Calculations on Mg on Ga's site next to Mg on Ga's site in wurtzite GaN (space group P63mc) (charge -1, spin 1/2, about Cs symmetry, nucleus: Ga with 4 N at 1.93 to 1.95 Å, 1.93 Å from the atom with the most spin, mean of 2 alike) with HSE06 (remark: the isotropic part lacks core polarization) yield a principal ⁶⁹Ga hyperfine value (smallest in size) of -94.1 MHz, a principal ⁶⁹Ga hyperfine value (middle in size) of -94.3 MHz and a principal ⁶⁹Ga hyperfine value (largest in size) of -99.4 MHz.